We ran DFT-LDA on Ge7Si3 [No. 160] (under 1 GPa) and found that its electron effective mass is 0.26 mₑ.

When InAlN2 [P3m1] (+1.5% biaxial strain in the (0001) plane, other dimensions held) is calculated with GGA-PBEsol, the electron effective mass is 0.13 mₑ.